B3LYP-D4/C-PCM with 12 explicit outer waters gives the uncharged aqueous species [BiF3(H2O)4] (capped trigonal prismatic, singlet) an average bismuth–fluorine bond length of 2.243 Å, a d_avg(Bi–OH₂) of 2.625 Å, a number of H-bonds donated to outer-shell waters of 8 and a number of hydrogen bonds accepted from outer-sphere water molecules of 8.